Simulation summary

PBEsol gives a neutral In vacancy in In2AlAs3 (I-4m2) (30-atom cell) a calculated widest gap near the Fermi level of 0.326 eV and a calculated gap between filled and empty levels of 0.000 eV.
PET-MAD-S 1.6 (machine-learned potential) gives CuPt-ordered InGaSb₂ (R3m) a volume of 32 Å³ per atom.
AM05 predicts that Sb at the Si position (Sb_Si) in β-silicon nitride (1-in-18 replacement) (remark: doubtful: it includes the strain energy of another functional's geometry) has a substitution energy of 6.8 eV.
PBEsol predicts that As at the Ge position (As_Ge) (site 3 of 3) in Sn₂Ge₃Si₃ (P3m1) (1-in-12 replacement) has a lattice constant a of 4.108 Å, a lattice constant c of 13.43 Å, a mean distance from the doped site to its 4 nearest neighbours of 2.592 Å and a change in volume per atom of 0.257 %.
PBE+D2 gives rhombohedral molybdenum disulphide a calculated smallest direct gap of 1.772 eV.
PBEsol gives the (100) surface of LaCo2B2 (I4/mmm) (7.1 Å film) a surface energy of 2.4 J/m².
PBE predicts that HfTiN2F2 (Pm) has a calculated widest gap near the Fermi level of 2.027 eV and a calculated gap between filled and empty levels of 2.027 eV.
PBE gives Al at the Zn position (Al_Zn) in ZnGa₂Se₄ (zinc gallium selenide) (I4̄) ((001)-oriented, in-plane biaxial strain of +3%, 1 of 5 sites doped) a lattice constant a of 5.799 Å, a lattice constant c of 10.82 Å, a mean distance from the doped site to its 4 nearest neighbours of 2.456 Å and a change in volume per atom of 0.641 %.
r2SCAN gives a neutral Si-on-Ge antisite defect (Si_Ge) (site 1 of 2) in Ge₂SiN₄ (P2₁/m) (periodic cell with 28 atoms) a mean outward shift of the defect site's first shell of neighbours of -0.078 Å and a largest shift of a host atom of 0.084 Å.
r2SCAN+SOC gives tetragonal tungsten disilicide(001) (I4/mmm) (11.7 Å thick film) (remark: doubtful: it includes the strain energy of another functional's geometry) a surface energy of 2.7 J/m².
PET-OMat-S (machine-learned potential) predicts that Ti substituting for Nb in C15 NbCr2 (Fd-3m) (1 in 8) has a substitution energy of -0.4 eV.
PBEsol predicts that In₂AlPSb₂ (P3m1) has a volume of 30 Å³ per atom.
r2SCAN+D3(BJ) predicts that a two-dimensional crystal of BiSb₃Se₆ (Cm) (layer count 2) has an electron affinity of 4.9 eV.
SevenNet-l3i5 (machine-learned potential) gives Cs₂CdCl₃F (I4mm) (remark: doubtful: the cell and its end members may not have kept one structure) an energy of mixing from Cs2CdCl4 and Cs2CdF4 in the I4/mmm structure of 46.14 meV/atom.
LDA gives rhombohedral antimony(112̄0) (13.1 Å thick film) (remark: doubtful) a density of states within about 0.2 eV of the Fermi level of 0.240 states/eV per atom.
LDA predicts that a neutral Mg vacancy in Mg2Cd3O5 (C2/m) (30-atom cell) has a net spin moment of the cell of 2 μB and a largest spin moment on one atom of 0.167 μB.